formula  system  theory  remark  result
Ni_ad on the S-terminated surface of free-standing monolayer WSSe (Janus 2H)  -  r²SCAN+rVV10  not checked against measurements  formation energy when neutral (from fcc Ni) 1.79 eV
W diffusion along the coincidence interface of Ru(0001) with two sheets of graphene  commensurate 13:16 surface cells, θ = 13.9°, ε(graphene) = -1%, -1%  rev-vdW-DF2  the same calculation in r2SCAN missed its lab check; an idealized interface  activation energy including any defect formation (along [2-1-10]) 3.66 eV; activation energy including any defect formation (along [01-10]) 3.66 eV; activation energy in the easiest direction minus the bulk's -1.61 eV; activation energy in the easiest direction minus the bulk's, plus the segregation energy -1.97 eV